Calculated properties

Compound & Symmetry & System & Method & Result \\
\hline
WMo3S8 (tungsten molybdenum sulfide) & P-6m2 & - & vdW-DF3-opt1 & volume 17.8 Å³/atom \\
InAgCu2Sn8 intermetallic & I4/mmm & - & r²SCAN & lowest optical phonon at the zone centre (negative if imaginary) 28.92 cm⁻¹ \\
BaAgGa3 intermetallic & I4mm & (001) biaxial strain, ε = +2.4% & optB88-vdW & mean in-plane stress, positive in tension 1.396 GPa \\
BeMgCd2Te4 (beryllium magnesium cadmium telluride) & P-42m & (001) biaxial strain, ε = -0.8% & r²SCAN & energy relative to the unstrained cell 0.649 meV/atom; mean in-plane stress, positive in tension -0.419 GPa \\